Calculated properties

[ωB97M(2) with measured sublimation enthalpies] reaction MoCp(CO)2(NO)(g) + 4/3 O3(g) → Mo(s) + 7 CO(g) + 5/2 H2(g) + 1/2 N2(g) (remark: the same calculation in ωB97M-V missed its lab check): Δ_rH(298 K) = -7.69 eV
[ωB97M-V with measured sublimation enthalpies] the reaction Ru(CO)5(g) + 5/2 O2(g) → Ru(s) + 5 CO2(g) (remark: this method missed its lab check): Δ_rH(298 K) = -13.02 eV